Simulation summary

## RuS2 in P63/mmc
PBE results
remark: doubtful: it includes the strain energy of another functional's geometry
energy relative to the pyrite phase: 442.8 meV per atom